First-principles data

compound; symmetry; system; functional; remark; result
monoclinic HfO2; P21/c; N on O's site next to Nb on Hf's site, charge +1, spin 1/2, on the O site with 3 Hf at a mean 2.08 Å, about C1 symmetry, nucleus: O with 3 Hf at 2.04 to 2.13 Å, 2.79 Å from the atom with the most spin; r²SCAN on HSE06 geometries; "this charge is never the stable one; the sign means little, as η is near 1"; e²qQ/h for ¹⁷O 0.62 MHz
beta-Ga2O3; C2/m; Ag_Ga, charge +1, spin 1/2, on the Ga site with 6 O at a mean 2.00 Å, about C1 symmetry, nucleus: O with 2 Ga at 1.87 to 2.00 Å and 1 Ag at 2.00 Å, 3.23 Å from the atom with the most spin; HSE06 hybrid DFT; the sign means little, as η is near 1; "e²qQ/h for ¹⁷O 8.38 MHz; asymmetry parameter of the electric-field-gradient (EFG) tensor 0.99"
alpha-Al2O3; -; Ca_Al–N_O pair, charge +1, spin 1/2, about C1 symmetry, nucleus: O with 1 N at 1.42 Å and 2 Al at 1.87 to 2.07 Å, 1.42 Å from the atom with the most spin; r²SCAN on HSE06 geometries; this charge is never the stable one; "e²qQ/h for ¹⁷O -13.7 MHz; local spin population from Voronoi analysis 0.075 electrons"
HfZrO4; Pc; C on O's site next to Mg on Hf's site, polar orthorhombic phase, Hf and Zr in alternate (001) planes, charge -1, spin 1/2, on the O site with 2 Hf and 1 Zr at a mean 2.11 Å, about C1 symmetry, nucleus: O with 2 Zr at 2.10 to 2.21 Å, 1 Mg at 2.17 Å and 1 Hf at 2.18 Å, 2.75 Å from the atom with the most spin; r²SCAN on HSE06 geometries; -; "e²qQ/h for ¹⁷O 1.42 MHz; local spin population from Voronoi analysis 0.043 electrons"
m-ZrO2; -; Pb_Zr, charge +1, spin 1/2, about C1 symmetry, nucleus: O with 3 Zr at 2.12 to 2.17 Å and 1 O at 2.31 Å, 2.31 Å from the atom with the most spin; r²SCAN on HSE06 geometries; -; "e²qQ/h for ¹⁷O -6.16 MHz; local spin population from Voronoi analysis 0.382 electrons"
magnesium oxide MgO; -; S_O, charge +3, spin 1/2, about C1 symmetry, nucleus: O with 6 Mg at 2.08 to 2.17 Å, 3.35 Å from the atom with the most spin; HSE06 hybrid DFT; "this charge is never the stable one; the sign means little, as η is near 1"; "e²qQ/h for ¹⁷O 0.85 MHz; asymmetry parameter of the electric-field-gradient (EFG) tensor 0.91"
α-quartz SiO2; -; Re_Si, charge +1, spin 1, about C2 symmetry, nucleus: O with 1 Si at 1.66 Å and 1 Re at 1.82 Å, 1.82 Å from the atom with the most spin, mean of 2 alike; r²SCAN on HSE06 geometries; -; "e²qQ/h for ¹⁷O -4.71 MHz; local spin population from Voronoi analysis 0.137 electrons"
rutile GeO2; P42/mnm; Fe on Ge's site, charge -1, spin 5/2, about D2h symmetry, nucleus: O with 2 Ge at 1.84 to 1.85 Å and 1 Fe at 1.96 Å, 1.96 Å from the atom with the most spin, mean of 4 alike; DD-PBE0 on HSE06 geometries; the sign means little, as η is near 1; e²qQ/h for ¹⁷O 6.38 MHz
hexagonal La2O3; -; Co_La, charge -2, spin 1, about C1 symmetry, nucleus: O with 1 Co at 1.91 Å and 3 La at 2.39 to 2.43 Å, 1.91 Å from the atom with the most spin, mean of 2 alike; r²SCAN on HSE06 geometries; -; "e²qQ/h for ¹⁷O -2.31 MHz; local spin population from Voronoi analysis 0.030 electrons"
wurtzite ZnO; P63mc; Bi on Zn's site, charge +2, spin 1/2, about C3v symmetry, nucleus: O with 4 Zn at 1.98 to 2.07 Å, 3.16 Å from the atom with the most spin; r²SCAN on HSE06 geometries; -; "e²qQ/h for ¹⁷O 0.18 MHz; local spin population from Voronoi analysis 0.015 electrons"
4H-SiC; -; Ti_Si–O_i pair, 4H polytype, charge -1, spin 1/2, on the quasi-cubic site of Si, about Cs symmetry, nucleus: O with 1 C at 1.40 Å, 1 Si at 1.62 Å and 1 Ti at 1.95 Å, part of the defect, 1.95 Å from the atom with the most spin; r²SCAN on HSE06 geometries; "this charge is never the stable one; sensitive to the k-mesh"; "e²qQ/h for ¹⁷O -7.06 MHz; local spin population from Voronoi analysis 0.007 electrons"
bixbyite In2O3; Ia-3; Mg_In–N_O pair, charge +1, spin 1/2, on the In site with 6 O at a mean 2.19 Å, about C1 symmetry, nucleus: O with 1 N at 1.37 Å and 1 Mg at 2.12 Å, 1.37 Å from the atom with the most spin; r²SCAN on HSE06 geometries; -; "e²qQ/h for ¹⁷O -11.3 MHz; local spin population from Voronoi analysis 0.233 electrons"
HfSiO4; I41/amd; Sb on Hf's site, charge 0, spin 1/2, about D2d symmetry, nucleus: O with 1 Si at 1.62 Å and 2 Hf at 2.11 to 2.27 Å, 4.54 Å from the atom with the most spin, mean of 4 alike; DD-PBE0 on HSE06 geometries; "this charge is never the stable one; the sign means little, as η is near 1"; e²qQ/h for ¹⁷O -2.90 MHz
zircon (ZrSiO4); -; F_O–P_Si pair, charge -1, spin 1/2, about C1 symmetry, nucleus: O with 1 Si at 1.62 Å and 2 Zr at 2.12 to 2.33 Å, 2.33 Å from the atom with the most spin; r²SCAN on HSE06 geometries; this charge is never the stable one; "e²qQ/h for ¹⁷O -2.74 MHz; local spin population from Voronoi analysis 0.011 electrons"
rutile TiO2; -; Rh_Ti, charge +2, spin 3/2, about C2 symmetry, nucleus: O with 1 Rh at 1.97 Å and 2 Ti at 1.97 to 1.98 Å, 1.97 Å from the atom with the most spin, mean of 2 alike; r²SCAN on HSE06 geometries; the ground state is unsure; "e²qQ/h for ¹⁷O -5.89 MHz; local spin population from Voronoi analysis 0.043 electrons"
cubic Y2O3; Ia-3; Ge_Y–H_i pair, charge +1, spin 1/2, on the Y site with 6 O at a mean 2.28 Å, about C1 symmetry, nucleus: O with 1 Ge at 1.82 Å and 3 Y at 2.32 to 2.47 Å, 1.82 Å from the atom with the most spin; r²SCAN on HSE06 geometries; this charge is never the stable one; "e²qQ/h for ¹⁷O -4.62 MHz; local spin population from Voronoi analysis 0.082 electrons"